DFT results

the reaction CCHCHC(C)C* → CCHCHCC* + C* on Ir(211) / r2SCAN+rVV10//rev-vdW-DF2 (remark: the same calculation in rev-vdW-DF2 missed its lab check) / activation barrier from the adsorbed reactant: 1.54 eV
the reaction AlH3Br* → AlH2Br* + H* on Mo(110) / r2SCAN+rVV10//rev-vdW-DF2 (remark: the same calculation in rev-vdW-DF2 missed its lab check; a bond is so stretched that an adsorbate may be little more than its pieces) / activation barrier from the adsorbed reactant: 0.08 eV
SiHCl(a) → SiCl(a) + H(a) on the (110) face of CsCl-prototype RuSi terminated by both Ru and Si / RPBE//rev-vdW-DF2 / activation barrier from the adsorbed reactant: 0.37 eV
the reaction Mo((CH3)3CN)2(N(CH3)2)2(NH2)* → Mo((CH3)3CN)2(HN(CH3)2)(N(CH3)2)(NH)* on Mo/N-terminated β-Mo2N(001) / optB88-vdW//rev-vdW-DF2 (remark: the same calculation in rev-vdW-DF2 missed its lab check; the program warned about an electronic state; a much lower path may exist) / activation barrier from the adsorbed reactant: 2.16 eV